Simulation summary

* Cd3Se2Te [C2]: DFT (PBEsol) average distance from Te to its 4 nearest neighbors 2.823 angstrom, average distance from Se to its 4 nearest neighbors 2.669 angstrom
* Ag2In2STeSe2 [C2]: HSE06 hybrid DFT average distance from Te to its 4 nearest neighbors 2.790 angstrom, average distance from Se to its 4 nearest neighbors 2.655 angstrom
* CdHgSe5Te3Zn6 [Cm]: r2SCAN meta-GGA average distance from Te to its 4 nearest neighbors 2.665 angstrom, average distance from Se to its 4 nearest neighbors 2.538 angstrom
* Ag2MgSSiTe3 [Cm]: r2SCAN meta-GGA average distance from Te to its 4 nearest neighbors 2.734 angstrom, average distance from S to its 4 nearest neighbors 2.439 angstrom
* Se5Sn4Te3Zn4 [Cmm2]: rev-vdW-DF2 average distance from Te to its 4 nearest neighbors 2.937 angstrom
* Cd2Zn4S2TeSe3 [C2]: HSE06 hybrid DFT average distance from Te to its 4 nearest neighbors 2.716 angstrom, average distance from Se to its 4 nearest neighbors 2.587 angstrom
* Cd2STe3Zn2 [Cm]: DFT (PBEsol) average distance from Te to its 4 nearest neighbors 2.708 angstrom, average distance from S to its 4 nearest neighbors 2.495 angstrom
* Au2HgSiSTe3 [Cm]: DFT (PBEsol) average distance from Te to its 4 nearest neighbors 2.723 angstrom